DFT results

| compound | system | theory | remark | reaction barrier measured from the adsorbed reactant [eV] |
|---|---|---|---|---|
| Si₂H₆* → SiH₃SiH₂* + H* step on an Rh(111) slab with 2.5 Me-amd per nm² already adsorbed | 1.57 nm² cell, Me-amd: N,N'-dimethylacetamidinate | RPBE//rev-vdW-DF2 | it may split as it lands; the saddle has no imaginary mode on a rigid slab; the saddle is mainly another motion than the bond's breaking; further bonds break past the saddle; the reactant is unbound in this method, so this means little | 0.78 |